Relaxed structures from a DFT study of a Si dangling bond (backed by three O) near the interface of SiO2 on Si(001) (model 2)

They can include metastable forms and reference structures, such as a clean host or a free molecule. Learned potentials proposed many of the starting structures, and made any amorphous part.

A reaction's end (H6O84Si167, charge +1, net moment 1 μB), relaxed in HSE06:
257
Lattice="12.1738 0 0 0 12.1738 0 0.0833 -0.0539 29.9199" pbc="T T T"
H 12.091 8.164 0.06
Si 9.041 6.946 0.218
Si 7.044 10.746 0.578
Si 4.112 5.253 0.689
O 7.825 7.911 0.699
Si 0.937 0.408 0.85
O 8.609 5.55 0.906
Si 10.059 3.008 1.106
O 3.89 6.802 1.079
Si 11.142 7.746 1.104
H 3.514 1.229 1.16
Si 0.017 4.091 1.245
O 2.05 11.427 1.162
Si 4.899 1.756 1.256
Si 10.918 11.64 1.292
O 2.99 9.101 1.894
Si 7.31 8.834 1.973
Si 6.149 0.054 2.237
Si 8.736 4.594 2.235
Si 1.133 2.336 2.318
Si 4.744 3.763 2.387
Si 3.543 7.655 2.429
Si 9.921 1.15 2.496
Si 12.047 6.069 2.477
Si 10.991 9.644 2.483
Si 2.515 10.56 2.468
Si 6.746 4.276 3.544
Si 5.583 8.007 3.528
Si 9.03 9.189 3.638
Si 4.353 11.494 3.629
Si 7.932 0.664 3.652
Si 2.959 3.008 3.691
Si 1.794 6.679 3.709
Si 10.268 5.462 3.828
Si 0.637 10.218 3.837
Si 11.645 1.815 3.887
Si 6.133 6.128 4.904
Si 3.681 1.166 4.981
Si 7.311 2.483 4.999
Si 4.941 9.718 5.032
Si 8.493 10.996 5.028
Si 2.391 4.842 5.055
Si 9.638 7.35 5.054
Si 0.048 12.104 5.133
Si 10.97 3.66 5.163
Si 1.224 8.428 5.176
Si 4.293 5.48 6.309
Si 1.896 0.564 6.417
Si 5.49 1.832 6.353
Si 9.114 3.035 6.431
Si 7.857 6.703 6.411
Si 11.502 7.886 6.436
Si 3.104 9.094 6.409
Si 6.708 10.362 6.413
Si 10.338 11.538 6.408
Si 0.617 4.273 6.487
Si 6.1 0.016 7.739
Si 4.884 3.661 7.715
Si 3.684 7.271 7.744
Si 9.743 1.193 7.761
Si 1.253 2.4 7.767
Si 8.503 4.873 7.766
Si 12.145 6.089 7.818
Si 7.282 8.531 7.769
Si 10.94 9.726 7.781
Si 2.485 10.922 7.773
Si 7.926 0.584 9.107
Si 11.589 1.778 9.112
Si 3.071 3.038 9.11
Si 6.69 4.249 9.122
Si 1.838 6.714 9.116
Si 5.468 7.917 9.128
Si 9.112 9.118 9.122
Si 0.625 10.332 9.108
Si 4.296 11.574 9.114
Si 10.321 5.461 9.152
Si 2.448 4.875 10.448
Si 3.674 1.205 10.484
Si 7.294 2.389 10.457
Si 10.949 3.598 10.454
Si 6.103 6.1 10.469
Si 9.729 7.315 10.485
Si 1.23 8.535 10.496
Si 4.876 9.759 10.48
Si 8.533 10.946 10.481
Si 12.2 12.133 10.5
Si 9.123 2.958 11.8
Si 0.606 4.25 11.772
Si 4.28 5.483 11.806
Si 7.913 6.728 11.844
Si 11.55 7.938 11.839
Si 3.05 9.187 11.85
Si 6.702 10.37 11.828
Si 1.865 0.564 11.859
Si 5.492 1.79 11.857
Si 10.37 11.502 11.857
Si 1.257 2.442 13.116
Si 8.503 4.818 13.076
Si 12.126 6.068 13.111
Si 3.693 7.339 13.124
Si 9.719 1.133 13.193
Si 4.915 3.658 13.159
Si 7.355 8.603 13.202
Si 6.043 12.125 13.25
Si 10.987 9.721 13.305
Si 2.438 10.943 13.328
Si 11.609 1.793 14.423
Si 10.275 5.421 14.441
Si 1.803 6.743 14.352
Si 3.089 3.039 14.471
Si 6.751 4.257 14.517
Si 5.523 7.961 14.493
Si 7.883 0.515 14.581
Si 9.142 9.162 14.68
Si 0.609 10.343 14.742
Si 4.274 11.496 14.727
Si 10.981 3.596 15.748
Si 2.55 4.986 15.653
Si 7.411 2.431 15.845
Si 6.364 6.203 15.786
Si 9.405 7.109 15.839
Si 3.677 1.283 15.925
Si 1.156 8.345 15.949
Si 12.171 0.144 15.982
Si 4.859 9.569 16.098
Si 8.504 10.981 16.132
O 7.874 6.657 16.409
Si 0.618 4.493 16.907
Si 4.228 6.04 16.985
Si 11.482 7.284 17.103
Si 10.13 0.266 17.211
Si 5.563 1.983 17.174
Si 9.374 2.589 17.159
Si 1.809 0.922 17.307
Si 3.203 8.216 17.259
Si 6.753 9.974 17.516
O 12.122 5.851 17.563
O 5.31 3.345 18.026
H 2.177 11.989 18.227
O 5.974 0.864 18.273
Si 1.47 3.011 18.457
O 11.316 8.06 18.514
O 9.173 3.345 18.635
Si 4.266 4.409 18.648
O 2.969 8.493 18.873
O 2.892 3.617 19
Si 6.036 11.613 19.007
O 9.949 10.175 19.176
Si 7.27 8.42 19.33
O 8.821 7.882 19.433
Si 10.54 11.664 19.371
O 6.251 7.142 19.473
Si 10.246 8.645 19.541
O 0.481 2.921 19.742
O 4.574 11.334 19.662
O 12.105 11.691 19.851
O 4.885 4.933 20.052
Si 8.95 3.222 20.229
O 7.109 11.713 20.234
O 7.924 2.009 20.529
Si 2.914 8.292 20.474
H 7.025 9.229 20.547
O 9.697 0.113 20.618
Si 5.371 6.365 20.601
O 2.374 0.02 20.84
O 8.282 4.523 20.947
O 1.429 7.854 20.945
Si 8.165 0.48 21.005
O 10.351 2.93 20.973
O 4.06 7.248 20.969
O 10.975 8.645 20.975
Si 3.668 11.221 20.979
Si 11.941 2.768 21.164
O 3.207 9.702 21.196
Si 0.784 12.117 21.167
Si 12.188 7.892 21.727
O 0.211 1.332 21.752
O 6.302 5.997 21.893
O 11.664 6.373 21.863
O 0.213 3.866 22.248
Si 7.374 4.841 22.249
O 0.654 11.006 22.308
O 4.575 11.607 22.272
O 6.655 3.435 22.733
Si 12.01 5.253 22.953
O 0.134 8.638 23.172
O 8.243 5.301 23.541
Si 0.079 10.207 23.559
O 4.948 1.579 23.663
Si 4.617 -0.008 23.762
O 1.103 5.797 23.767
O 10.738 10.74 23.819
Si 6.016 2.71 23.991
O 10.806 5.125 24.011
O 3.231 11.889 24.504
Si 9.367 4.807 24.596
O 9.284 3.173 24.708
O 5.884 11.594 24.651
H 6.826 0.773 24.826
O 7.217 1.699 24.817
O 8.223 10.574 24.807
O 1.008 10.494 24.862
O 5.487 3.762 25.047
O 3.215 5.193 24.992
O 5.565 6.374 24.961
O 6.201 8.938 24.955
Si 9.745 11.041 25.044
O 9.607 0.503 25.221
Si 1.634 5.4 25.219
Si 6.737 10.387 25.388
Si 8.832 1.873 25.493
Si 4.71 5.113 25.5
Si 2.402 10.962 25.537
O 0.964 3.976 25.645
Si 6.009 7.624 25.881
O 3.321 9.698 25.941
O 9.181 5.478 26.054
O 1.309 6.617 26.234
O 10.325 10.167 26.254
O 2.916 2.465 26.547
O 7.386 7.29 26.649
O 0.451 1.555 26.848
Si 1.38 2.908 26.797
O 2.145 11.761 26.907
O 8.691 2.177 27.045
O 4.856 7.894 26.972
O 6.661 10.556 26.998
O 4.701 5.124 27.106
H 3.602 2.597 27.206
Si 8.253 6.064 27.256
Si 3.735 8.986 27.345
O 12.035 8.5 27.518
Si 1.1 7.421 27.628
Si 11.141 9.865 27.61
Si 0.901 0.231 27.706
O 7.265 4.856 27.709
O 12.009 11.207 27.866
O 2.431 8.285 27.979
O 5.455 2.908 28.087
O 1.174 3.682 28.177
Si 5.754 4.507 28.154
O 5.508 0.292 28.284
O 4.438 10.041 28.36
Si 5.843 10.869 28.41
O 9.279 0.144 28.524
O 9.1 6.622 28.514
Si 8.856 1.699 28.589
O 0.91 6.264 28.754
O 10.01 9.787 28.783
Si 5.846 1.67 29.079
O 1.269 0.738 29.194
O 7.441 1.804 29.338
Si 1.311 4.779 29.336
O 9.859 2.653 29.404
O 5.477 5.126 29.602
Si 9.404 11.087 29.623
O 2.876 4.734 29.79
